{"compound": "β-KBiSe2", "system": "electrons as charge carriers", "method": "HSE06 + SOC", "S (600 K, doping 1e+18 cm⁻³) [μV K⁻¹]": -452, "S (600 K, doping 1e+19 cm⁻³) [μV K⁻¹]": -261, "S (600 K, doping 1e+20 cm⁻³) [μV K⁻¹]": -106}